Computed values

compound  method  remark  result
CaMoO₄(001) [I4₁/a]/TiO₂(112) [I4₁/amd] stack  r2SCAN+rVV10 with HSE06 band edges  -  valence band offset ΔEv (positive if lower in TiO₂) -0.78 eV; conduction band offset ΔEc (positive if lower in TiO₂) 0.45 eV
W(110)/Ti-terminated TiB₂(0001) (aluminium diboride type)  r2SCAN+rVV10  -  ideal work of separation (W_sep) 6.14 J m⁻²; min(W_sep, 2γ_metal) 6.14 J m⁻²; equilibrium contact angle 55 degrees; vertical distance across the interface 2.32 Å
Ia-3d Y3Al5O12(110) on F-43m GaSb(110)  r2SCAN+rVV10 with HSE06 band edges  -  valence band offset ΔEv (positive if lower in GaSb) -3.62 eV; conduction band offset ΔEc (positive if lower in GaSb) 2.01 eV
FeRu on amorphous Al2O3  r2SCAN with HSE06 band edges  a learned potential made the glass; doubtful  Schottky barrier Φp 3.989 eV
Sr(111)/LiNbO₃(112̄0) (lithium niobate type)  r2SCAN+rVV10  this method failed its lab check  ideal work of separation (W_sep) 1.58 J m⁻²; min(W_sep, 2γ_metal) 0.86 J m⁻²; equilibrium contact angle 0 degrees
NbC(100) [Fm3̄m] deposited on Ag₂GeO₃(001) [P2₁2₁2₁]  r2SCAN+rVV10  this method failed a lab check: work of separation  separation work 1.78 J m⁻²
VN(100) [Fm3̄m] contact on MgTe(101̄0) [P6₃mc]  r2SCAN+rVV10 with HSE06 band edges  this method failed a lab check: a barrier's change between two metals on one substrate  Schottky barrier Φn 1.72 eV; Schottky barrier Φp 1.39 eV
P4/nmm ZrSiS(001) on P-1 In4Sn3O12(001)  r2SCAN+rVV10  this method failed a lab check: work of separation  separation work 0.81 J m⁻²